DFT results

elementary step RuCl2(CO)3* + * → RuCl2(CO)2* + CO* on Ru(0001) by harmonic transition-state theory on rev-vdW-DF2 (remark: this method missed its lab check on barriers; it probably has a faster way to split; further bonds break past the saddle) → log10 k_f(200 °C) in s⁻¹ 10.5, log10 k_f(300 °C) in s⁻¹ 10.9, log10 k_f(400 °C) in s⁻¹ 11.1, log10(k_rev/s⁻¹) at 300 °C, per site at unit coverages 5.6, log10 of the fraction of gas-phase collisions with the surface that lead to reaction at 300 °C 0.0